First-principles data

BFO (R-3, rhombohedral), tin on the bismuth site, 1/8 substitution; PBEsol; net spin moment of the cell: 1 μB; largest spin moment on one atom: 3.655 μB
PNO (P32, trigonal), carbon on the nitrogen site, x_C = 16.7%; PBEsol+D3(BJ); net spin moment of the cell: 1 μB; largest spin moment on one atom: 0.695 μB